First-principles data

At the r2SCAN meta-GGA level, U$_2$La$_2$BaO$_{10}$ [R$\bar{3}$m] shows a bulk modulus of 151 GPa.